First-principles data

Q: What does GGA-PBE give for HfZrTiSiO8 (P2) (+2% biaxial (100) strain at constant perpendicular cell length) (remark: doubtful)?
A: The me* is 1.20 m₀.

Task: estimate the GGA-PBEsol result for RuIrAg2Al5 (Pmm2).
Answer: crystallographic density Dx 6.614 g/cm^3, mean nearest-neighbour (NN) spacing 2.525 Å, cell length a 4.207 Å, lattice parameter b 4.291 Å, lattice constant c 8.955 Å and average distance from the Ag site to the atoms in its nearest-neighbour shell 2.681 Å

Q: What does GGA-PBE give for CuAu-I GaAlAs2?
A: The atomic volume is 24.1 Å3/atom.

Q: What does GGA-PBE give for FePtPdNi (Pmmm) (-3.6% biaxial strain in the (001) plane, other dimensions held)?
A: The mean nearest-neighbour (NN) spacing is 2.562 Å, the min. Pd–1NN distance is 2.562 Å and the distance from Pd to its farthest first-shell neighbor is 2.678 Å.

Q: What does GGA-PBE give for zinc-blende ZnSe (ε_biax = -1% in the (111) plane)?
A: The E_strain is 1.946 meV atom⁻¹ and the direction-averaged in-plane stress σip (positive for tension) is -1.220 GPa.

Task: estimate the GGA-PBE result for GaAl5As6 (P3m1) (remark: doubtful).
Answer: static relative permittivity 12.4

Q: What does EAM (force field) give for NiMo2 (P-3m1) (remark: doubtful: the cell is unstable against strain in DFT)?
A: The bulk elastic modulus is 98 GPa.

Q: What does rev-vdW-DF2 give for PbCdS2 (Cm) (at 1 GPa)?
A: The atomic volume is 23.3 Å3/atom.